At the DFT (PBEsol) level, the (110) surface plane of Zr4FeGa (P4/mcc) (film thickness 13.7 Å) shows a surface energy of 1.68 J/m². According to r2SCAN meta-GGA, Bi4Sb2Se4S2Te3 (P-1) (remark: doubtful) has a hole mass (harmonic mean over directions) of 1.078 m_e. At the HSE06 hybrid DFT level, the (100) surface plane of Li2MgTiO4 (I-4m2) (film thickness 8.1 Å) shows an electron affinity of 1.88 eV. According to PET-OMat-S (machine-learned potential), Ti2V10Cr3Mo (Pmmm) has a bulk modulus of 170 GPa. At the rVV10 level, Si4SOSe6 (Cm) shows a hole mass (harmonic mean over directions) of 2.279 m_e. At the r2SCAN meta-GGA level, a (010) film of Mg2PtAg3O6 (about 14 Å thick ({11-20} on the underlying hexagonal axes), with Sr for the outermost Mg) shows a calculated band gap of 0.00 eV. According to optPBE-vdW, TaRuAu (I4mm) has a calculated gap between filled and empty levels of 0.000 eV. At the r²SCAN+D4 level, a nanosheet of SiSe (Cmc2_1) (layer count 1) shows an ionization potential of 4.98 eV. According to r2SCAN meta-GGA, a neutral In vacancy (next to 4 In and 8 Sc) in Sc2In3 (P4/m) (30-atom cell, Sc-rich) has a formation energy of 1.32 eV. According to r²SCAN+SOC, the (111) surface plane of MgPt3 (Pm-3m) (film thickness 6.8 Å) has a density of states within about 0.2 eV of the Fermi level of 0.935 states/eV per atom. At the HSE06 hybrid DFT level, a nanosheet of WSnS4 (Pmmn) (layer count 1) shows a density of states within about 0.2 eV of the Fermi level of 0.194 states/eV per atom. According to r2SCAN meta-GGA, Pb substituting for Ga (site 1 of 2) in Zn3Ga2Ge3N8 (Cmm2) (1 in 4) has a substitution energy of 3.85 eV. According to DFT (PBEsol), Ca6GaAu7 (P1) (far configuration) has a density of states within about 0.4 eV of the Fermi level of 0.481 states/eV per atom. According to WC, Mg3RuZn8 (P3m1) has a density of states within about 0.4 eV of the Fermi level of 0.248 states/eV per atom. According to HSE12s, the (110) surface plane of Pd2Au6Al (C2/m) (film thickness 8.7 Å) (remark: doubtful: it includes the strain energy of another functional's geometry) has a surface energy of 1.15 J/m². At the r²SCAN+D3(BJ) level, a nanosheet of ordered BiSbS1.5Te1.5 (P2/m) (layer count 1) shows a cleavage energy of 0.30 J/m². At the r2SCAN meta-GGA level, Al substituting for Sn in a sheet of SnPtSe4 (25% Al) shows a work function of 6.04 eV. According to rev-vdW-DF2, the (10-10) surface plane of In2AlPAs2 (P-3m1) (film thickness 13.4 Å) has a density of states within about 0.2 eV of the Fermi level of 0.272 states/eV per atom. According to HSE06 hybrid DFT, the (110) surface plane of VInF3 (C2/m) (film thickness 11.1 Å) has a calculated band gap of 0.00 eV. At the PET-OMat-S (machine-learned potential) level, the (110) surface plane of Ti3CrRu4 (P4/mmm) (film thickness 8.6 Å) shows a surface energy of 2.41 J/m². At the r²SCAN+rVV10 level, a neutral H interstitial (H(i)) in TlGeVCl6 (P312) (pure-element reservoirs, 27-atom supercell) (remark: doubtful: it includes the strain energy of another functional's geometry) shows a formation energy of 0.55 eV. At the DFT-LDA level, D8m Mo5Si3 shows a density of states within about 0.4 eV of the Fermi level of 0.663 states/eV per atom. According to TM, Sc4AgZn2In (R-3m) has a density of states within about 0.4 eV of the Fermi level of 0.837 states/eV per atom. According to HSE06 hybrid DFT, neutral interstitial Se (Se(i)) in ordered CdS0.2Se0.8 (I-4) (pure-element reservoirs, 30-atom supercell) (remark: doubtful: it includes the strain energy of another functional's geometry) has a formation energy of 1.70 eV. According to WC, a substitutional Zr impurity at the vanadium site (Zr(V)) in BaMgAg2V2O8 (P-3) (25% Zr-doped) has a calculated widest gap near the Fermi level of 2.268 eV and a calculated gap between filled and empty levels of 0.000 eV. At the MACE-MPA-0 (machine-learned potential) level, SbAsN2O2 (P1) shows a volume of 19.7 Å³ per atom. According to r2SCAN meta-GGA, Fe7Ni2 (P-3m1) has a volume of 11.6 Å³ per atom. At the r2SCAN meta-GGA level, a substitutional In impurity at the Au site (In(Au)) (5-fold site) in YAu2Al4Si (P4/nmm) (1 out of 8) shows a lattice constant a of 5.973 Å, a lattice constant c of 8.387 Å, a mean distance from the doped site to its 5 nearest neighbours of 2.688 Å and a change in volume per atom of 1.504 %. According to r²SCAN+rVV10, L12 NbCo3 (Pm-3m) has a volume of 11.6 Å³ per atom. At the r²SCAN+rVV10 level, the (11-20) surface plane of LaMnSbO6 (P312) (film thickness 10.2 Å) (remark: doubtful: it includes the strain energy of another functional's geometry) shows a surface energy of 1.59 J/m². According to DFT (PBEsol), Cl substituting for P in MgPt5P (P4/mmm) (1 in 4) has a density of states within about 0.4 eV of the Fermi level of 0.438 states/eV per atom. At the HSE06 hybrid DFT level, Mg3BN3 (P4/mmm) shows a calculated widest gap near the Fermi level of 1.190 eV and a calculated gap between filled and empty levels of 1.190 eV.